Calculated properties

| formula | space group | case | theory | remark | result |
|---|---|---|---|---|---|
| 3.5 H atoms per nm² between two hcp Ru(0001) crystals | - | bottom-to-top order, close-packed directions parallel | r2SCAN meta-GGA | an idealized interface | areal Bader charge density of the H -0.8 e/nm² |
| reaction (Cp)* → cyclo[CCHCHCHCH]* + H* on Si-terminated PtSi(011) (axes b < a < c) precovered with 15.8 Si per nm² | - | 1.58 nm² of surface per periodic cell | rev-vdW-DF2 | this method missed its lab check on clean surfaces' barriers; the surface itself rearranges; the layer rearranges into a lower form than its reference; an adsorbed state may be short-lived; the search may have missed a lower arrangement of the layer | transition-state energy relative to the separately adsorbed products 1.69 eV |
| orthorhombic titanium silicide TiSi2 | Cmcm | V_Si–Cl complex, symmetry-distinct Si site of lowest energy, 4 Cl–Ti and 8 Cl–Si contacts, vacancy creation included, Cl2 gas and elemental Si as reservoirs | PBEsol on rescaled r2SCAN geometries | not checked against measurements | dissolution energy neglecting zero-point vibrations 2.26 eV; solution energy including r2SCAN zero-point energy 2.28 eV |
| a free-standing (110) film of 6 cation layers cut from rutile (P42/mnm) TiO2 | - | 2×1 cell, bare, doped with 1 Zr for Ti per 38 Å² cell, dopants in the middle layers | one-shot HSE06 on r2SCAN+rVV10 orbitals and geometries | not checked against measurements | solution energy (taking up monoclinic ZrO2 and giving off rutile TiO2) 0.601 eV per Zr |
| P42/nmc tetragonal HfO2, Er on 6.25% of cation sites, compensating O vacancies on 1.56% of O sites | - | coherent with the (001) plane of the polar phase at -2% biaxial strain, in its own most stable orientation, one SQS supercell (Hf30Er2O63) | DFT (PBEsol) | the same calculation in r2SCAN+rVV10 missed its lab check | relative energy (polar Pca2_1 film = 0) 30.7 meV per formula unit |
| amorphous InGaZnO4 of low density (4.75 g/cm³) | - | metal with the most spin at an O vacancy holding one H (charge 0; with one electron trapped on metals) | LAK on r2SCAN geometries | not checked against measurements; a learned potential made the glass; the isotropic part lacks core polarization; such forms are almost never the stable ones; some sites may ionize in a larger cell; some sites have a separate and much higher structure than the next lower charge's | ¹¹⁵In A_iso, averaged over the 18 sites where that atom is In 5948 MHz; minimum isotropic ¹¹⁵In hyperfine coupling constant among 18 sites where that atom is In 2547 MHz; A_iso(¹¹⁵In) (max. of 18 sites where that metal is In) 7918 MHz; spread (1σ) of the ¹¹⁵In Fermi contact coupling constant over 18 sites where that is In 1603 MHz; isotropic ¹¹⁵In hfcc, average of the 10 sites where it's bound to 3 O 6789 MHz; isotropic ¹¹⁵In hfcc, average of the 4 sites where it's bound to 4 O 5648 MHz |
| amorphous InGaO_x (In/Ga = 1/2) | - | Ga atom (bonded to 5 O; 3.66 Å from the defect) at interstitial H (charge +1; as a hydroxyl; nearest metals Ga at 2.4 Å, In at 2.6 Å, In at 2.7 Å, In at 3.0 Å and Ga at 3.1 Å) | r2SCAN meta-GGA | such values missed their lab check; a learned potential made the glass | C_Q (e²qQ/h) of ⁷¹Ga 22.9 MHz; electric field gradient asymmetry parameter 0.87 |
| cubic calcium oxide CaO | Fm-3m | fully relaxed (111)[11-2] shear deformation | DFT (PBEsol) | the same calculation in r2SCAN missed its lab check; in r2SCAN an instability sets in before the peak | ideal shear strength (ISS) taken as the first peak in true stress 21.6 GPa |
| the gas-phase ligand exchange Sn(CH3)3Cl + Al(CH3)3 → Sn(CH3)4 + Al(CH3)2Cl | - | - | ωB97X-D3(BJ) | - | reacting Sn-Cl bond length in reactant 1 2.35 Å; Mayer bond order (MBO) of the reactive Sn–Cl bond in the first reactant 0.91; Sn partial charge in the first reactant (Hirshfeld scheme) 0.54 e; separation between the Al and C atoms of the second reactant's reacting bond 1.96 Å; Mayer bond order (MBO) of the reactive Al–C bond in the second reactant 1.05; Hirshfeld partial charge on the Al atom of the second reactant 0.59 e |
| C on Si's site with added F near the interface of nitrided SiO2 on the polar faces of 4H-SiC | - | 3.2 Å from interface 1 into the 4H-SiC, Si-face (0001) 4H-SiC in contact with nitrided SiO2 | r2SCAN meta-GGA | one site in one model; not checked against measurements | binding energy (positive if bound) relative to interstitial F 7.3 Å into the 4H-SiC, Fermi level at mid-gap of 4H-SiC 1.94 eV; energy to release F into an interstitial site 7.3 Å into 4H-SiC, Fermi level at the 4H-SiC conduction-band minimum 0.71 eV |
| reaction Ir(EtCp)(cod)* → Ir(cyclo[C(CH2CH2)CHCHCHCH])(cod)* + H* on Ir(100) | - | cod: 1,5-cyclooctadiene | RPBE//rev-vdW-DF2 | the reactant is unbound in this method, so this means little | E_a from the adsorbed reactant 0.83 eV |
| aqueous oxidation of the Ge-Ge bond of GeH3-GeH3 (a cluster model of germanium) by H2SO5 | - | +3 explicit H2O, [preassociated etchant] = 1 M, one-step oxidation | PBE0-D3(BJ)/SMD//B3LYP-D4 | this method missed its lab check | relative Gibbs energy of the pre-reactive complex (25 °C, separated reactants as zero) 29.0 kJ mol⁻¹; TS free energy vs. isolated reactants (2 new Ge-O bonds, Ge-Ge and O-O cleaved, 2 H transfers) at 25 °C 123.3 kJ mol⁻¹; G_rel of the product complex (25 °C, reference: infinitely separated reactants) -341.1 kJ mol⁻¹ |
| cubic diamond (C) | - | substitutional tin adjacent to substitutional oxygen, charge -1, spin 1/2, about C1 symmetry, nucleus: C with 4 C at 1.48 to 1.56 Å, 1.48 Å from the atom with the most spin | HSE06 hybrid DFT | - | smallest-magnitude principal component of the carbon-13 HFC tensor -20.9 MHz; A(¹³C) principal value (second largest in magnitude) -25.4 MHz; principal ¹³C hyperfine coupling constant of largest magnitude -26.8 MHz; core spin-polarisation contribution to the ¹³C Fermi contact term 2.45 MHz |
| breaking of the Zr-O bond in a cluster model of ZrO2, Zr(OH)F2-OZr(OH)3, on reaction with OH⁻ in the aqueous phase | - | with 3 extra water molecules treated explicitly, 1 mol L⁻¹ etchant, via hydrolysis | ωB97M-V/SMD//B3LYP-D4 | this method missed its lab check; the change with temperature is unreliable; the metal has fewer neighbors than in many solids, so may react far more easily than its film; the metal may hold too few waters; ωB97M-V's barriers on metals are below measured ones; forms with a further bridge, which can be much lower, were left out | overall free-energy barrier ΔG‡ (80 °C, largest climb from the reactants or any earlier minimum) 64.2 kJ mol⁻¹; log10 of the per-bond transition state theory rate in s⁻¹ at 80 °C in 1 M etchant 3.4 |
| alpha-Al2O3 | - | beryllium-for-aluminum substitution, charge +2, spin 3/2, about C3 symmetry, nucleus: O with 3 Al at 1.89 to 2.00 Å, with the most spin, mean of 3 alike | r2SCAN on HSE06 geometries | - | ¹⁷O quadrupolar coupling constant C_Q -10.4 MHz; Voronoi spin population of the atom 0.700 electrons |
| one Bi atom on defect-free freestanding single-layer 1T-ZrS2 | - | - | r2SCAN+rVV10 | not checked against measurements; may not be converged | activation energy for penetration of the sheet from its lowest-energy site 3.62 eV |